Simulation summary

wurtsalt ZnZrN$_2$ [P3m1] | PBEsol+U | orientationally averaged electronic relative permittivity ε$_r$,∞ 8.650 | long-wavelength refractive index n$_∞$ averaged over polarisation directions 2.941 | refractive index difference n$_e$ − n$_o$ -0.360
BaMgCu$_2$P$_2$ [P$\bar{3}$m1], under biaxial strain of -1% in the (11$\bar{2}$0) plane | PET-MAD-S 1.6 (machine-learned potential) (remark: without LO-TO splitting) | highest-frequency Γ mode without LO–TO splitting 269 cm⁻¹
TlScCl$_2$F$_4$ [C2/m] | DFT-r2SCAN (remark: doubtful) | directional harmonic mean hole mass ⟨1/m$_h$*⟩⁻¹ 1.251 m0
NaLi2VO4 [I-42m] | DFT-PBEsol | directional harmonic mean hole mass ⟨1/m$_h$*⟩⁻¹ 3.223 m0 | G$_H$ 24.70 GPa | polycrystalline Young's modulus (Hill) 64.17 GPa | C$_{11}$ 126.5 GPa | C$_{12}$ 36.73 GPa